BaZnSb2 (No. 129), +0.8% (001) biaxial strain by rev-vdW-DF2 → average volume per atom 31.2 A^3/atom
VTaS4 (No. 18) by DFT (r2SCAN) → average volume per atom 18.3 A^3/atom